First-principles data

## HfHgCsTe<sub>3</sub> (P-1, triclinic)
r2SCAN+rVV10 results
average Cs Bader charge: 0.78 e
average Hg Bader charge: 0.02 e
average Hf Bader charge: 1.87 e
average Te Bader charge: -0.89 e

## Zn<sub>8</sub>Co<sub>4</sub>Mg (I4/mmm, tetragonal)
DFT (r2SCAN) results
average Mg Bader charge: 1.62 e
average Co Bader charge: -0.31 e
average Zn Bader charge: -0.05 e

## LiCaNiF6 (P-31c)
r2SCAN+U results
average Li Bader charge: 0.92 e
average Ca Bader charge: 1.72 e
average Ni Bader charge: 1.90 e
average F Bader charge: -0.76 e

## ZnBaCsF<sub>6</sub> (Imma, orthorhombic)
DFT (r2SCAN) results
average Cs Bader charge: 0.94 e
average Ba Bader charge: 1.73 e
average Zn Bader charge: 1.73 e
average F Bader charge: -0.73 e

## Ru<sub>2</sub>ZnBa<sub>3</sub>O<sub>9</sub> (P6<sub>3</sub>/mmc, hexagonal)
DFT (r2SCAN) results
average Ba Bader charge: 1.62 e
average Zn Bader charge: 1.44 e
average Ru Bader charge: 2.01 e
average O Bader charge: -1.15 e

## AuFe<sub>2</sub>Zr<sub>5</sub> (I4/mcm, tetragonal)
DFT (r2SCAN) results
average Zr Bader charge: 1.12 e
average Fe Bader charge: -1.72 e
average Au Bader charge: -2.16 e

## TbYV2O8 (I-4m2)
DFT (r2SCAN) results
average Tb Bader charge: 2.28 e
average Y Bader charge: 2.32 e
average V Bader charge: 2.27 e
average O Bader charge: -1.14 e

## Cu<sub>6</sub>YO<sub>8</sub> (Fm-3m, cubic)
DFT (r2SCAN) results
average Y Bader charge: 2.26 e
average Cu Bader charge: 1.12 e
average O Bader charge: -1.12 e

## Ni<sub>3</sub>O<sub>8</sub> (R-3, rhombohedral)
r2SCAN+U results
average Ni Bader charge: 1.38 e
average O Bader charge: -0.52 e

## PtY<sub>6</sub>I<sub>10</sub> (P-1, triclinic)
r2SCAN+rVV10 results
average Y Bader charge: 1.78 e
average Pt Bader charge: -3.39 e
average I Bader charge: -0.73 e

## AlInCu<sub>2</sub>Rh<sub>2</sub>Ti<sub>2</sub> (P-4m2, tetragonal)
DFT (r2SCAN) results
average Ti Bader charge: 1.44 e
average Rh Bader charge: -1.78 e
average Cu Bader charge: -0.58 e
average In Bader charge: 0.16 e
average Al Bader charge: 1.69 e

## AmCuCs<sub>2</sub>Br<sub>6</sub> (Fm-3m, cubic)
r2SCAN+rVV10 results
average Cs Bader charge: 0.86 e
average Cu Bader charge: 0.72 e
average Am Bader charge: 1.74 e
average Br Bader charge: -0.70 e